DFT results

r2SCAN run on Ti₃Rh (space group No. 71) finished: ε_1 at 633 nm = -6.4, imaginary dielectric function ε_2(633 nm) = 27
r2SCAN run on Nb₄InGeC₂ (space group No. 187) finished: ε_1 at 633 nm = 6.7, imaginary dielectric function ε_2(633 nm) = 18
r2SCAN run on Mg₂ZnAl₂ (space group No. 127) finished: ε_1 at 633 nm = -29, imaginary dielectric function ε_2(633 nm) = 37
r2SCAN run on Ta₂WRh (space group No. 123) finished: ε_1 at 633 nm = 5.4, imaginary dielectric function ε_2(633 nm) = 40
r2SCAN run on Mg₄Sn₅ (space group No. 139) finished: ε_1 at 633 nm = -27, imaginary dielectric function ε_2(633 nm) = 24
r2SCAN run on ScRhGe (space group No. 62) finished: ε_1 at 633 nm = 8.3, imaginary dielectric function ε_2(633 nm) = 16
r2SCAN run on Y₃Mg₃Pt₂Al (space group No. 189) finished: ε_1 at 633 nm = -7.0, imaginary dielectric function ε_2(633 nm) = 18
r2SCAN run on Ta₁₅W (space group No. 221) finished: ε_1 at 633 nm = -3.1, imaginary dielectric function ε_2(633 nm) = 7.5
r2SCAN run on ZrNb₂Ir (space group No. 216) finished: ε_1 at 633 nm = -4.7, imaginary dielectric function ε_2(633 nm) = 33
r2SCAN run on Pd₈Al₂S (space group No. 12) finished: ε_1 at 633 nm = -0.47, imaginary dielectric function ε_2(633 nm) = 19
r2SCAN run on LaYPdCu (space group No. 216) finished: ε_1 at 633 nm = 2.3, imaginary dielectric function ε_2(633 nm) = 12
r2SCAN run on LiMgPd₂Al₂ (space group No. 164) finished: ε_1 at 633 nm = -12, imaginary dielectric function ε_2(633 nm) = 8.4
r2SCAN run on Pd₉Cu₂Sb (space group No. 123) finished: ε_1 at 633 nm = -11, imaginary dielectric function ε_2(633 nm) = 19
r2SCAN+rVV10 run on Rb₄Zn₇As₇ (space group No. 63) finished: ε_1 at 633 nm = 10, imaginary dielectric function ε_2(633 nm) = 3.3
r2SCAN+rVV10 run on Sr2Eu2Bi2O (space group I4/mmm) finished: ε_1 at 633 nm = 9.7, imaginary dielectric function ε_2(633 nm) = 5.1
r2SCAN run on Ca₅RhPd₄ (space group No. 123) finished: ε_1 at 633 nm = -10, imaginary dielectric function ε_2(633 nm) = 9.8
r2SCAN run on Y₃Ir₂Si₄ (space group No. 12) finished: ε_1 at 633 nm = 3.5, imaginary dielectric function ε_2(633 nm) = 16
r2SCAN run on CaMgIn₆ (space group No. 187) finished: ε_1 at 633 nm = -32, imaginary dielectric function ε_2(633 nm) = 16
r2SCAN run on YIn₂F₄ (space group No. 139) finished: ε_1 at 633 nm = -5.4, imaginary dielectric function ε_2(633 nm) = 1.5
r2SCAN run on La₂PdSn₃ (space group No. 25) finished: ε_1 at 633 nm = 0.07, imaginary dielectric function ε_2(633 nm) = 20
r2SCAN run on La₂Rh₃CuAs₄ (space group No. 115) finished: ε_1 at 633 nm = 0.34, imaginary dielectric function ε_2(633 nm) = 9.5
r2SCAN run on ZrNiRu₂B (space group No. 123) finished: ε_1 at 633 nm = 17, imaginary dielectric function ε_2(633 nm) = 23
r2SCAN run on RbPdH2 (space group Cmcm) finished: ε_1 at 633 nm = 2.2, imaginary dielectric function ε_2(633 nm) = 1.7
r2SCAN run on Zr₃SiC₂ (space group No. 194) finished: ε_1 at 633 nm = 1.5, imaginary dielectric function ε_2(633 nm) = 20